| compound | space group | case | functional | result |
|---|---|---|---|---|
| monoclinic Nb<sub>3</sub>W<sub>3</sub>C<sub>2</sub>N<sub>4</sub> | Cm, monoclinic | biaxially strained by +2.25% in the (001) plane | optB88-vdW | density of states within about 0.4 eV of the Fermi level 0.188 states/eV per atom |
| trigonal NbWSSe<sub>3</sub> | P3m1, trigonal | - | LDA | density of states within about 0.4 eV of the Fermi level 0.419 states/eV per atom |
| Zr5CuSn3 | P63/mcm | - | LAK | density of states within about 0.4 eV of the Fermi level 0.741 states/eV per atom |
| MnCoNi2 | Pmm2 | -1.5% biaxial strain in the (001) plane | PBEsol | density of states within about 0.4 eV of the Fermi level 1.288 states/eV per atom; spin polarisation near the Fermi level 24.63 %; largest spin moment on one atom 2.825 μB; energy relative to the unstrained cell 4.244 meV/atom; mean in-plane stress, positive in tension -4.553 GPa |